Within GGA-PBE, Pb2Si3C5 [R3m] is found to have a ΔHf of 0.73 eV/atom.

Within GGA-PBE, hafnium zirconium oxide (Hf3ZrO8) [P-4m2, tetragonal] is found to have a ΔHf of -3.49 eV/atom.

Within PET-OMat-S (machine-learned potential), ThCr2Si2-type LaCo2P2 is found to have a ΔHf of -1.02 eV/atom.

Within vdW-DF-C09, sodium sulfide (NaS2) [P63/mmc, hexagonal] (remark: doubtful: it includes the strain energy of another functional's geometry) is found to have a ΔHf of -0.06 eV/atom. In the lab, Na2S4 (I-42d) shows a formation enthalpy of -410 kJ/mol, or -0.71 eV/atom (298.15 K).

TiWS2Te2 [P3m1, trigonal] was studied in rev-vdW-DF2, where its ΔHf equals -0.71 eV/atom.

MgZn4O5 [I-4m2] was studied in SevenNet-0 (machine-learned potential), where its ΔHf equals -1.70 eV/atom.

Ta3Co2NiSi3 [P3m1] was studied in PET-OMat-S (machine-learned potential), where its ΔHf equals -0.32 eV/atom.

Within GGA-PBEsol, CuAlCr2Se6 [R3] is found to have a ΔHf of -0.45 eV/atom.

cadmium mercury telluride (CdHgTe2) [R3m, rhombohedral] was studied in PET-OMat-S (machine-learned potential), where its ΔHf equals -0.31 eV/atom.

Within GGA-PBE, yttrium scandium gallium nitride (Y2ScGaN4) [R3m, rhombohedral] (remark: doubtful: it includes the strain energy of another functional's geometry) is found to have a ΔHf of -1.49 eV/atom.

Sr2HfGeO6 [Fm-3m] was studied in GGA-PBEsol, where its ΔHf equals -2.93 eV/atom.

Zn3Cd3STe5 [Pmmm, orthorhombic] was studied in GGA-PBE, where its ΔHf equals -0.23 eV/atom.

hafnium titanium silicide (HfTi3Si4) [Pmmn, orthorhombic] was studied in GGA-PBEsol, where its ΔHf equals -0.59 eV/atom.

Within AM05, Cd2TeS [P-4m2] is found to have a ΔHf of -0.44 eV/atom.

tin cadmium zinc oxide (Sn2CdZnO4) [P4/mmm, tetragonal] was studied in AM05, where its ΔHf equals -0.92 eV/atom.

Within revPBE, CuSe [Fm-3m] (remark: doubtful: it includes the strain energy of another functional's geometry) is found to have a ΔHf of 0.01 eV/atom. In experiments on CuSe (α, P63/mmc), the formation enthalpy is -39.5 kJ/mol (298.15 K, direct synthesis calorimetry).

Within GGA-PBEsol, epsilon-ZrH2 is found to have a ΔHf of -0.67 eV/atom. Measurements on ZrH2 (I4/mmm) find a formation enthalpy of -169 kJ/mol (single crystal, 298 K).

Within GGA-PBEsol, titanium tantalum silicide (TiTaSi2) [Pmm2, orthorhombic] is found to have a ΔHf of -0.46 eV/atom.

Pt2HgS3 [P-3m1] was studied in r2SCAN meta-GGA, where its ΔHf equals -0.45 eV/atom.

GaAl2P2N [P3m1] was studied in MACE-MPA-0 (machine-learned potential), where its ΔHf equals -0.59 eV/atom.

tantalum tungsten nitride (TaWN2) [Imm2, orthorhombic] was studied in r2SCAN meta-GGA, where its ΔHf equals -0.78 eV/atom.

Within GGA-PBE, the Au-Ga compound Au2Ga [P63/mmc, hexagonal] (remark: doubtful: it includes the strain energy of another functional's geometry) is found to have a ΔHf of -0.08 eV/atom.

scandium tantalum bismuth nitride (Sc2TaBiN4) [P-6m2, hexagonal] was studied in GGA-PBEsol (remark: doubtful: it includes the strain energy of another functional's geometry), where its ΔHf equals -1.40 eV/atom.

Within revPBE+D3(BJ), cadmium zinc oxide (CdZn5O6) [Cm, monoclinic] (remark: doubtful: it includes the strain energy of another functional's geometry) is found to have a ΔHf of -1.23 eV/atom.